Formula	Space group	Case	Theory	Remark	Result
m-HfO2	-	defect pair of substitutional strontium on the hafnium site and substitutional tungsten on the hafnium site (SrHf–WHf)	HSE06	another spin is within 0.1 eV	net magnetic moment of the defect with charge -3 3 μ_B
zincblende InP	F-43m	defect pair of substitutional tin on the indium site and a vacant indium site (SnIn–VIn)	HSE06	Sn_In–v_In(0) can rearrange into a lower defect; Sn_In–v_In can rearrange into a lower defect; another spin is within 0.1 eV	net magnetic moment of the defect with charge 0 2 μ_B
diamond cubic Si	Fd-3m	Ga on Si's site	HSE06	-	net magnetic moment of the defect with charge -1 0 μ_B
α-SnO	P4/nmm	vacancy of Sn next to interstitial H	HSE06	-	net magnetic moment of the defect with charge -1 0 μ_B
corundum (Al2O3)	-	defect pair of substitutional magnesium on the aluminum site and substitutional yttrium on the aluminum site (MgAl–YAl)	HSE06	-	net magnetic moment of the defect with charge +2 3 μ_B; net magnetic moment of the defect with charge +1 2 μ_B; net magnetic moment of the defect with charge 0 1 μ_B; net magnetic moment of the defect with charge -1 0 μ_B
monoclinic Ga2O3	-	defect pair of substitutional carbon on the oxygen site and substitutional fluorine on the oxygen site (CO–FO)	HSE06	-	net magnetic moment of the defect with charge +1 0 μ_B; net magnetic moment of the defect with charge -1 0 μ_B
cubic ZnTe	F-43m	defect pair of substitutional phosphorus on the tellurium site and an interstitial hydrogen atom (P_Te–H_i)	HSE06	-	net magnetic moment of the defect with charge 0 0 μ_B; net magnetic moment of the defect with charge -2 0 μ_B
α-quartz SiO2	P3221	defect pair of substitutional magnesium on the silicon site and substitutional phosphorus on the silicon site (MgSi–PSi)	HSE06	the host may rearrange around Mg_Si–P_Si(+2)	net magnetic moment of the defect with charge +2 1 μ_B
hexagonal La2O3	P-3m1	Si on La's site next to Zr on La's site	HSE06	-	net magnetic moment of the defect with charge +2 0 μ_B
c-BN	-	defect pair of substitutional beryllium on the boron site and substitutional carbon on the boron site (BeB–CB)	HSE06	-	net magnetic moment of the defect with charge 0 0 μ_B; net magnetic moment of the defect with charge -2 0 μ_B
anatase TiO2	I41/amd	defect pair of substitutional aluminum on the titanium site and substitutional yttrium on the titanium site (AlTi–YTi)	HSE06	the host may rearrange around Al_Ti–Y_Ti(+1); a lower state of Al_Ti–Y_Ti(+1) may be missing	net magnetic moment of the defect with charge +1 1 μ_B
HfZrO4	Pc	Al on Hf's site next to Al on Hf's site, an ordered alloy	HSE06	-	net magnetic moment of the defect with charge -2 0 μ_B
β-Si3N4	-	defect pair of substitutional boron on the silicon site and a silicon-on-nitrogen antisite (BSi–SiN)	HSE06	B_Si–Si_N(0) can rearrange into a lower defect; B_Si–Si_N can rearrange into a lower defect	net magnetic moment of the defect with charge 0 0 μ_B
wurtzite AlN	P63mc	defect pair of substitutional carbon on the nitrogen site and substitutional sulfur on the nitrogen site (CN–SN)	HSE06	-	net magnetic moment of the defect with charge +2 0 μ_B; net magnetic moment of the defect with charge +1 1 μ_B; net magnetic moment of the defect with charge 0 0 μ_B
baddeleyite (ZrO2)	-	defect pair of substitutional aluminum on the zirconium site and substitutional carbon on the oxygen site (AlZr–CO)	HSE06	the host may rearrange around Al_Zr–C_O(+5); Al_Zr–C_O(+5) may not be converged	net magnetic moment of the defect with charge +5 0 μ_B
wurtzite GaN	-	defect pair of substitutional iron on the gallium site and an interstitial hydrogen atom (Fe_Ga–H_i)	HSE06	-	net magnetic moment of the defect with charge +1 5 μ_B; net magnetic moment of the defect with charge 0 4 μ_B